Simulation summary

According to TPSSh, tetragonal In2GaAl2N5 (I-4m2, No. 119) has a theoretical band gap of 1.66 eV. According to PBEsol+SOC, tetragonal BaLaPd2 (P4/mmm, No. 123) has a theoretical band gap of 0.00 eV. According to DFT-HSE06, monoclinic AlB3As4 (Cm, No. 8) has a theoretical band gap of 1.17 eV. According to HISS+SOC, monoclinic Li2CdSnTe3Se (Cm, No. 8) has a theoretical band gap of 1.62 eV.